optB88-vdW predicts that a Nb_In center (site 1 of 2) in rhombohedral In3Te4 [R-3m, no. 166] (1 out of 12) has a density of states within about 0.4 eV of the Fermi level of 0.445 states/eV per atom.